Simulation summary

Formula; Case; Functional; Vibrational zero-point energy [kJ mol⁻¹]
C5H8O2(aq); "singlet, protonated at C; ligand, in any protonation state: acetylacetonate"; B3LYP-D4/C-PCM with no outer waters; 316.0